{"compound": "Ga2S4Sr", "space_group": "#70", "method": "r2SCAN+rVV10", "elastic shear modulus [GPa]": 27, "Young's modulus [GPa]": 67}
{"compound": "B6Ba", "space_group": "#221", "method": "r2SCAN+rVV10", "elastic shear modulus [GPa]": 141, "Young's modulus [GPa]": 323, "experiment": "Young's modulus = 385 GPa (CaB6 type)"}